Calculated properties

Compound  Symmetry  Case  Method  ΔE$_{sub}$ [eV]
LaPdGeN  P4/nmm  O-for-N substitution (O$_{\mathrm{N}}$), 1 in 8  MACE-MPA-0 (machine-learned potential)  -2.67